Relaxed structures from a DFT study of Co on Ga's site at the threading edge (a-type) dislocation in GaN (P63mc)

They can include metastable forms and reference structures, such as a clean host or a free molecule. Learned potentials proposed many of the starting structures, and made any amorphous part.

The defect in the dipole's cell (CoGa339N340, net moment 2 μB), relaxed in r2SCAN:
680
Lattice="27.1054 0 -0.0001 1.511 27.6512 -0.0001 0 0 10.3674" pbc="T T T"
Ga 12.82 1.767 -0.001
Ga 26.247 1.751 -0.001
Ga 4.121 4.733 0
Ga 7.867 4.751 0.001
Ga 17.973 9.805 0
Ga 21.075 9.77 0
Ga 24.167 9.848 0
Ga 14.91 9.945 0
Ga 27.195 10.045 -0.001
Ga 11.896 10.133 0
Ga 19.519 12.539 0
Ga 22.581 12.561 -0.001
Ga 16.497 12.694 0
Ga 13.503 12.9 0
Ga 10.528 13.127 0
Ga 7.514 13.289 -0.001
Ga 15.083 15.668 0.001
Ga 12.083 15.867 0.003
Ga 2.892 15.976 0.001
Ga 9.048 16.017 0.002
Ga 5.968 16.058 0.001
Ga 16.742 18.419 0.006
Ga 25.316 18.481 0.001
Ga 13.709 18.608 0.004
Ga 1.262 18.685 0.002
Ga 10.628 18.748 0.003
Ga 4.373 18.797 0.002
Ga 7.507 18.816 0.002
Ga 18.886 21.107 0.007
Ga 23.165 21.124 0.023
Ga 15.592 21.288 0.001
Ga 12.348 21.447 0.001
Ga 2.645 21.487 0
Ga 9.121 21.541 0.001
Ga 5.889 21.556 0
Ga 21.035 23.706 0.002
Ga 17.535 23.892 0.004
Ga 24.533 23.908 0.007
Ga 14.15 24.074 0
Ga 27.94 24.097 0
Ga 4.193 24.24 -0.001
Ga 10.812 24.224 0
Ga 7.506 24.282 -0.001
Ga 19.347 26.495 -0.001
Ga 22.719 26.496 -0.001
Ga 15.944 26.659 0.002
Ga 26.136 26.662 0.002
Ga 2.439 26.838 0
Ga 12.556 26.835 0
N 17.976 9.812 1.945
N 21.078 9.774 1.944
N 24.172 9.854 1.943
N 14.906 9.957 1.947
N 11.878 10.148 1.946
N 27.211 10.054 1.942
N 3.035 10.378 1.923
N 8.943 10.421 1.924
N 5.988 10.652 1.9
N 19.524 12.551 1.935
N 22.574 12.572 1.933
N 16.505 12.709 1.942
N 25.582 12.774 1.937
N 13.511 12.921 1.945
N 1.435 13.07 1.936
N 10.534 13.14 1.939
N 4.438 13.296 1.929
N 7.527 13.317 1.93
N 21.035 15.267 1.914
N 18.055 15.435 1.932
N 24.02 15.467 1.927
N 15.09 15.691 1.945
N 26.97 15.786 1.939
N 12.092 15.885 1.944
N 2.884 15.993 1.939
N 9.06 16.035 1.941
N 5.969 16.071 1.94
N 19.602 18.109 1.905
N 22.455 18.103 1.893
N 16.714 18.445 1.943
N 25.349 18.5 1.937
N 13.698 18.624 1.946
N 1.275 18.697 1.943
N 4.379 18.802 1.946
N 7.511 18.822 1.947
N 10.629 18.759 1.947
N 23.373 21.182 1.927
N 26.547 21.337 1.949
N 19.52 1.532 1.964
N 16.191 1.588 1.965
N 22.857 1.575 1.964
N 12.819 1.743 1.964
N 26.25 1.724 1.964
N 2.56 1.907 1.966
N 9.423 1.922 1.967
N 5.995 2.084 1.974
N 17.88 4.278 1.959
N 21.164 4.263 1.959
N 24.473 4.333 1.96
N 14.585 4.371 1.961
N 0.731 4.493 1.963
N 11.242 4.534 1.964
N 4.168 4.705 1.971
N 7.818 4.725 1.973
N 19.523 7.007 1.953
N 22.734 7.028 1.953
N 16.321 7.073 1.954
N 25.957 7.142 1.953
N 13.12 7.214 1.956
N 2.094 7.36 1.951
N 9.892 7.414 1.953
N 5.212 7.797 1.951
N 6.781 7.807 1.952
N 18.745 21.114 1.953
N 15.546 21.292 1.954
N 12.337 21.444 1.954
N 2.665 21.48 1.953
N 5.896 21.549 1.954
N 9.121 21.535 1.954
N 21.026 23.652 1.981
N 17.531 23.867 1.97
N 24.547 23.899 1.97
N 14.148 24.055 1.962
N 27.948 24.076 1.961
N 4.195 24.219 1.96
N 10.814 24.206 1.961
N 7.508 24.265 1.961
N 19.35 26.464 1.97
N 22.713 26.465 1.97
N 15.946 26.63 1.966
N 26.138 26.635 1.966
N 2.44 26.81 1.964
N 12.558 26.81 1.964
N 5.831 26.963 1.966
N 9.182 26.964 1.966
Ga 17.849 0.675 2.591
Ga 21.192 0.674 2.591
Ga 14.474 0.823 2.592
Ga 24.585 0.822 2.592
Ga 0.887 0.997 2.593
Ga 11.086 1 2.593
Ga 4.308 1.167 2.591
Ga 7.681 1.169 2.591
Ga 16.216 3.438 2.591
Ga 19.52 3.381 2.591
Ga 22.831 3.422 2.591
Ga 12.881 3.586 2.592
Ga 26.186 3.563 2.592
Ga 2.483 3.748 2.596
Ga 9.499 3.767 2.596
Ga 5.995 3.964 2.596
Ga 17.907 6.122 2.592
Ga 21.135 6.106 2.591
Ga 14.684 6.216 2.591
Ga 24.375 6.175 2.591
Ga 0.53 6.33 2.59
Ga 11.449 6.377 2.59
Ga 3.819 6.53 2.591
Ga 8.175 6.553 2.593
Ga 19.519 8.845 2.593
Ga 16.4 8.915 2.595
Ga 22.651 8.865 2.593
Ga 25.759 8.978 2.594
Ga 13.323 9.059 2.595
Ga 1.701 9.186 2.595
Ga 10.291 9.248 2.596
Ga 4.611 9.554 2.589
Ga 7.378 9.571 2.589
Ga 17.977 11.643 2.594
Ga 21.058 11.602 2.591
Ga 24.134 11.685 2.592
Ga 14.946 11.801 2.594
Ga 27.153 11.896 2.59
Ga 11.947 12 2.592
Ga 3.007 12.199 2.591
Ga 8.974 12.243 2.592
Ga 5.988 12.408 2.591
Ga 19.509 14.364 2.59
Ga 22.578 14.386 2.586
Ga 16.503 14.542 2.591
Ga 25.582 14.607 2.588
Ga 13.529 14.77 2.592
Ga 1.435 14.902 2.59
Ga 10.532 14.972 2.592
Ga 4.445 15.101 2.593
Ga 7.507 15.122 2.593
Ga 21.042 17.054 2.571
Ga 18.073 17.252 2.586
Ga 23.998 17.289 2.576
Ga 15.145 17.537 2.594
Ga 26.924 17.624 2.59
Ga 12.124 17.722 2.593
Ga 2.854 17.816 2.592
Ga 5.95 17.893 2.592
Ga 9.055 17.859 2.593
Ga 20.05 19.862 2.552
Ga 17.054 20.261 2.584
Ga 25.026 20.321 2.575
Ga 13.889 20.454 2.586
Ga 28.2 20.519 2.586
Ga 4.299 20.629 2.589
Ga 10.704 20.589 2.589
Ga 7.505 20.651 2.59
Ga 19.19 22.916 2.598
Ga 22.881 22.925 2.591
Ga 15.776 23.117 2.589
Ga 26.303 23.155 2.585
Ga 2.555 23.309 2.588
Ga 12.441 23.277 2.589
Ga 5.863 23.382 2.589
Ga 9.147 23.37 2.589
Ga 21.032 25.552 2.59
Ga 17.606 25.711 2.59
Ga 24.468 25.728 2.591
Ga 14.21 25.891 2.591
Ga 27.881 25.908 2.591
Ga 10.839 26.049 2.59
Ga 4.165 26.059 2.59
Ga 7.506 26.108 2.59
Co 22.331 19.824 2.714
N 17.911 6.126 4.545
N 21.128 6.112 4.544
N 14.709 6.216 4.544
N 24.35 6.18 4.543
N 0.449 6.322 4.54
N 11.533 6.364 4.541
N 3.563 6.489 4.521
N 8.438 6.509 4.522
N 19.516 8.841 4.538
N 16.402 8.905 4.538
N 22.644 8.86 4.536
N 13.341 9.042 4.537
N 25.743 8.967 4.534
N 1.663 9.166 4.531
N 10.333 9.224 4.533
N 4.539 9.539 4.501
N 7.454 9.556 4.502
N 17.967 11.629 4.532
N 21.056 11.591 4.53
N 24.141 11.671 4.53
N 14.938 11.783 4.535
N 27.158 11.88 4.531
N 11.943 11.979 4.536
N 3.004 12.193 4.522
N 8.979 12.236 4.524
N 5.989 12.372 4.512
N 19.498 14.344 4.521
N 22.588 14.367 4.518
N 16.492 14.525 4.53
N 25.59 14.596 4.526
N 13.519 14.749 4.537
N 1.443 14.89 4.53
N 10.524 14.96 4.534
N 4.452 15.084 4.528
N 7.5 15.105 4.529
N 21.03 17.01 4.49
N 18.078 17.24 4.514
N 23.986 17.286 4.509
N 15.152 17.52 4.539
N 26.915 17.612 4.533
N 12.124 17.71 4.54
N 2.852 17.807 4.536
N 9.051 17.85 4.538
N 5.948 17.887 4.537
N 20.203 19.858 4.543
N 17.135 20.254 4.542
N 24.932 20.308 4.542
N 13.912 20.453 4.547
N 28.171 20.522 4.545
N 4.29 20.635 4.545
N 10.708 20.59 4.546
N 7.503 20.655 4.545
N 17.846 0.699 4.559
N 21.195 0.7 4.558
N 14.472 0.849 4.556
N 24.584 0.851 4.556
N 0.886 1.027 4.557
N 11.086 1.026 4.557
N 4.313 1.201 4.561
N 7.676 1.201 4.562
N 19.519 3.397 4.552
N 22.829 3.442 4.552
N 16.216 3.454 4.552
N 12.888 3.601 4.553
N 26.178 3.583 4.552
N 2.471 3.763 4.56
N 9.513 3.778 4.561
N 5.996 4.024 4.573
N 21.782 19.879 4.558
N 19.21 22.941 4.57
N 22.852 22.965 4.565
N 15.788 23.13 4.559
N 26.292 23.171 4.555
N 2.551 23.329 4.552
N 12.443 23.292 4.554
N 5.861 23.399 4.551
N 9.146 23.385 4.551
N 21.031 25.581 4.567
N 17.606 25.74 4.558
N 24.465 25.757 4.559
N 14.21 25.917 4.556
N 27.88 25.938 4.555
N 4.168 26.088 4.556
N 7.506 26.131 4.555
N 10.835 26.074 4.557
Ga 4.885 7.714 5.085
Ga 7.111 7.73 5.087
Ga 16.189 1.613 5.182
Ga 19.52 1.554 5.182
Ga 22.86 1.603 5.182
Ga 12.82 1.767 5.183
Ga 26.247 1.752 5.183
Ga 2.555 1.932 5.183
Ga 9.427 1.944 5.183
Ga 5.995 2.118 5.18
Ga 17.881 4.292 5.181
Ga 21.163 4.28 5.181
Ga 14.591 4.385 5.179
Ga 24.466 4.352 5.179
Ga 0.711 4.507 5.177
Ga 11.262 4.544 5.177
Ga 4.122 4.733 5.184
Ga 7.867 4.751 5.184
Ga 19.522 7.012 5.181
Ga 22.721 7.034 5.18
Ga 16.333 7.075 5.181
Ga 25.912 7.144 5.178
Ga 13.166 7.211 5.178
Ga 1.946 7.351 5.178
Ga 10.042 7.401 5.179
Ga 17.973 9.805 5.184
Ga 21.075 9.77 5.183
Ga 24.166 9.849 5.184
Ga 14.91 9.945 5.184
Ga 27.195 10.045 5.183
Ga 11.895 10.133 5.184
Ga 3.012 10.376 5.178
Ga 8.969 10.417 5.179
Ga 5.99 10.576 5.167
Ga 19.519 12.539 5.185
Ga 22.58 12.562 5.183
Ga 16.496 12.693 5.184
Ga 25.589 12.765 5.182
Ga 13.502 12.899 5.184
Ga 1.443 13.059 5.181
Ga 10.527 13.127 5.184
Ga 4.451 13.268 5.182
Ga 7.514 13.288 5.183
Ga 21.038 15.252 5.181
Ga 18.052 15.418 5.183
Ga 24.018 15.466 5.179
Ga 15.081 15.667 5.185
Ga 26.977 15.77 5.182
Ga 12.082 15.866 5.186
Ga 2.893 15.976 5.184
Ga 9.047 16.017 5.186
Ga 5.968 16.058 5.185
Ga 19.637 18.082 5.186
Ga 22.411 18.107 5.175
Ga 16.735 18.42 5.189
Ga 25.319 18.481 5.183
Ga 13.705 18.608 5.188
Ga 1.263 18.685 5.186
Ga 10.627 18.749 5.187
Ga 4.373 18.797 5.185
Ga 7.506 18.816 5.186
Ga 18.83 21.12 5.19
Ga 23.207 21.14 5.169
Ga 15.58 21.287 5.182
Ga 26.493 21.333 5.182
Ga 12.345 21.447 5.183
Ga 2.648 21.487 5.182
Ga 9.12 21.541 5.184
Ga 5.89 21.556 5.183
Ga 21.033 23.702 5.195
Ga 17.531 23.899 5.191
Ga 24.539 23.916 5.188
Ga 14.148 24.076 5.185
Ga 27.942 24.099 5.184
Ga 4.194 24.24 5.183
Ga 10.811 24.225 5.183
Ga 7.506 24.282 5.183
Ga 19.347 26.495 5.183
Ga 22.719 26.496 5.183
Ga 15.943 26.66 5.185
Ga 26.137 26.664 5.185
Ga 2.44 26.839 5.184
Ga 12.555 26.836 5.184
Ga 5.834 26.99 5.182
Ga 9.176 26.989 5.182
N 19.521 1.532 7.147
N 16.191 1.589 7.148
N 22.857 1.574 7.148
N 12.818 1.745 7.148
N 26.25 1.724 7.147
N 17.881 4.278 7.143
N 21.165 4.264 7.142
N 24.473 4.334 7.143
N 14.585 4.372 7.144
N 0.731 4.493 7.146
N 11.242 4.535 7.147
N 19.524 7.008 7.136
N 22.734 7.029 7.136
N 16.322 7.074 7.138
N 25.956 7.143 7.137
N 13.12 7.214 7.139
N 2.093 7.36 7.135
N 9.892 7.414 7.137
N 5.212 7.796 7.135
N 6.781 7.807 7.135
N 17.976 9.814 7.129
N 21.078 9.776 7.127
N 24.171 9.856 7.127
N 14.906 9.956 7.131
N 11.878 10.148 7.129
N 27.211 10.054 7.126
N 3.035 10.377 7.107
N 8.943 10.42 7.108
N 5.988 10.652 7.084
N 19.526 12.557 7.119
N 22.573 12.578 7.117
N 16.503 12.706 7.125
N 25.581 12.775 7.121
N 13.51 12.919 7.129
N 1.435 13.069 7.12
N 10.533 13.139 7.123
N 4.438 13.296 7.113
N 7.526 13.317 7.114
N 21.036 15.288 7.099
N 18.047 15.428 7.115
N 24.021 15.471 7.111
N 15.086 15.688 7.129
N 26.971 15.785 7.122
N 12.089 15.883 7.128
N 2.884 15.992 7.123
N 9.058 16.034 7.125
N 5.969 16.071 7.124
N 19.572 18.106 7.093
N 22.484 18.123 7.084
N 16.696 18.445 7.128
N 25.358 18.5 7.12
N 13.688 18.624 7.13
N 1.28 18.697 7.126
N 4.38 18.802 7.129
N 7.51 18.822 7.13
N 10.625 18.759 7.131
N 18.587 21.158 7.118
N 23.459 21.176 7.103
N 15.498 21.3 7.135
N 26.572 21.341 7.133
N 12.321 21.447 7.137
N 2.673 21.482 7.136
N 5.897 21.55 7.137
N 9.116 21.536 7.137
N 14.14 24.061 7.146
N 27.952 24.079 7.144
N 4.196 24.221 7.144
N 10.811 24.209 7.145
N 7.507 24.266 7.144
N 15.942 26.636 7.15
N 26.138 26.635 7.149
N 2.441 26.811 7.147
N 12.556 26.812 7.148
N 5.831 26.964 7.15
N 2.56 1.907 7.15
N 9.422 1.923 7.151
N 5.995 2.084 7.157
N 4.168 4.706 7.155
N 7.818 4.725 7.156
N 21.027 23.642 7.168
N 17.516 23.886 7.155
N 24.553 23.899 7.152
N 19.35 26.463 7.154
N 22.713 26.462 7.154
N 9.181 26.965 7.15
Ga 19.913 19.934 7.67
Ga 22.141 19.948 7.666
Ga 17.85 0.675 7.775
Ga 21.192 0.673 7.775
Ga 14.472 0.826 7.776
Ga 24.585 0.822 7.776
Ga 0.887 0.997 7.777
Ga 11.085 1.002 7.777
Ga 4.308 1.168 7.774
Ga 7.681 1.17 7.774
Ga 16.216 3.438 7.775
Ga 19.52 3.381 7.775
Ga 22.831 3.422 7.775
Ga 12.88 3.587 7.775
Ga 26.186 3.563 7.775
Ga 2.483 3.748 7.779
Ga 9.498 3.767 7.779
Ga 5.995 3.964 7.78
Ga 17.907 6.122 7.775
Ga 21.135 6.106 7.775
Ga 14.684 6.216 7.775
Ga 24.375 6.175 7.774
Ga 0.53 6.33 7.773
Ga 11.448 6.377 7.774
Ga 3.819 6.53 7.775
Ga 8.175 6.553 7.776
Ga 19.519 8.846 7.777
Ga 16.4 8.915 7.778
Ga 22.651 8.866 7.777
Ga 25.758 8.979 7.778
Ga 13.323 9.058 7.779
Ga 1.701 9.186 7.779
Ga 10.291 9.247 7.78
Ga 4.611 9.554 7.773
Ga 7.378 9.571 7.772
Ga 17.978 11.646 7.777
Ga 21.058 11.605 7.775
Ga 24.133 11.688 7.775
Ga 14.945 11.799 7.778
Ga 27.152 11.896 7.774
Ga 11.946 11.999 7.776
Ga 3.007 12.199 7.774
Ga 8.973 12.242 7.775
Ga 5.988 12.408 7.775
Ga 19.512 14.373 7.772
Ga 22.575 14.394 7.771
Ga 16.499 14.538 7.776
Ga 25.581 14.607 7.772
Ga 13.525 14.768 7.776
Ga 1.436 14.901 7.774
Ga 10.53 14.971 7.776
Ga 4.445 15.1 7.777
Ga 7.507 15.122 7.777
Ga 21.037 17.084 7.753
Ga 18.057 17.245 7.772
Ga 24.011 17.289 7.767
Ga 15.133 17.534 7.777
Ga 26.931 17.621 7.774
Ga 12.118 17.72 7.777
Ga 2.857 17.815 7.776
Ga 5.95 17.892 7.776
Ga 9.053 17.858 7.777
Ga 16.988 20.266 7.781
Ga 25.071 20.315 7.774
Ga 13.864 20.455 7.773
Ga 28.214 20.519 7.772
Ga 4.303 20.629 7.773
Ga 10.695 20.589 7.773
Ga 7.504 20.651 7.774
Ga 19.163 22.915 7.778
Ga 22.902 22.928 7.777
Ga 15.767 23.12 7.77
Ga 26.311 23.156 7.77
Ga 2.558 23.31 7.772
Ga 12.437 23.278 7.772
Ga 5.863 23.383 7.773
Ga 9.145 23.371 7.773
Ga 21.031 25.547 7.773
Ga 17.601 25.72 7.776
Ga 24.47 25.729 7.776
Ga 14.208 25.895 7.775
Ga 27.883 25.909 7.775
Ga 4.166 26.06 7.774
Ga 7.506 26.109 7.774
Ga 10.838 26.05 7.774
N 17.846 0.699 9.742
N 21.195 0.7 9.742
N 14.472 0.848 9.74
N 24.584 0.85 9.74
N 0.886 1.026 9.741
N 11.086 1.025 9.741
N 4.313 1.201 9.745
N 7.676 1.201 9.745
N 19.519 3.397 9.736
N 22.829 3.442 9.735
N 16.216 3.454 9.736
N 12.888 3.601 9.737
N 26.178 3.582 9.736
N 2.47 3.763 9.744
N 9.513 3.778 9.744
N 17.911 6.126 9.729
N 21.128 6.112 9.728
N 14.709 6.216 9.728
N 24.35 6.18 9.727
N 0.449 6.321 9.724
N 11.533 6.364 9.725
N 3.563 6.489 9.704
N 8.438 6.509 9.706
N 19.516 8.84 9.721
N 16.402 8.905 9.722
N 22.644 8.86 9.72
N 13.341 9.042 9.721
N 25.743 8.967 9.718
N 1.663 9.166 9.714
N 10.333 9.224 9.717
N 4.539 9.539 9.685
N 7.454 9.556 9.686
N 17.967 11.629 9.716
N 21.057 11.591 9.714
N 24.142 11.67 9.713
N 14.938 11.783 9.719
N 27.158 11.881 9.715
N 11.943 11.98 9.72
N 3.004 12.193 9.706
N 8.98 12.236 9.708
N 5.989 12.372 9.695
N 19.499 14.343 9.703
N 22.589 14.365 9.701
N 16.495 14.527 9.715
N 25.589 14.596 9.71
N 13.52 14.749 9.721
N 1.442 14.89 9.714
N 10.525 14.96 9.718
N 4.452 15.084 9.711
N 7.501 15.105 9.713
N 21.037 17.006 9.666
N 18.087 17.243 9.702
N 23.984 17.286 9.695
N 15.155 17.521 9.723
N 26.914 17.612 9.717
N 12.125 17.711 9.724
N 2.851 17.808 9.72
N 9.051 17.85 9.722
N 5.947 17.887 9.721
N 20.253 19.85 9.719
N 21.814 19.86 9.7
N 17.154 20.255 9.742
N 24.915 20.305 9.731
N 13.917 20.453 9.735
N 28.167 20.522 9.731
N 4.289 20.635 9.729
N 10.71 20.591 9.731
N 7.503 20.655 9.73
N 22.846 22.957 9.744
N 15.79 23.129 9.74
N 26.289 23.17 9.739
N 2.55 23.329 9.736
N 12.444 23.292 9.737
N 5.861 23.399 9.735
N 9.147 23.384 9.735
N 21.03 25.584 9.749
N 17.607 25.737 9.745
N 24.463 25.753 9.743
N 14.211 25.916 9.741
N 27.879 25.937 9.74
N 4.168 26.088 9.74
N 7.506 26.131 9.739
N 10.835 26.074 9.741
N 5.996 4.024 9.756
N 19.214 22.936 9.751
Ga 4.885 7.714 10.269
Ga 7.111 7.73 10.27
Ga 16.189 1.613 10.366
Ga 19.521 1.554 10.366
Ga 22.86 1.602 10.366
Ga 2.555 1.931 10.366
Ga 9.427 1.944 10.366
Ga 5.995 2.118 10.364
Ga 17.881 4.292 10.365
Ga 21.163 4.279 10.364
Ga 14.591 4.385 10.363
Ga 24.466 4.352 10.363
Ga 0.711 4.506 10.361
Ga 11.263 4.544 10.361
Ga 19.522 7.012 10.365
Ga 22.721 7.033 10.364
Ga 16.333 7.075 10.364
Ga 25.912 7.144 10.362
Ga 13.166 7.211 10.362
Ga 1.946 7.351 10.362
Ga 10.042 7.401 10.363
Ga 3.012 10.376 10.362
Ga 8.969 10.418 10.363
Ga 5.99 10.576 10.351
Ga 25.588 12.765 10.365
Ga 1.443 13.059 10.365
Ga 4.451 13.268 10.366
Ga 21.039 15.251 10.36
Ga 18.056 15.42 10.366
Ga 24.016 15.467 10.363
Ga 26.976 15.77 10.366
Ga 19.655 18.091 10.355
Ga 22.408 18.114 10.363
Ga 26.48 21.331 10.365
Ga 5.833 26.989 10.366
Ga 9.176 26.988 10.366
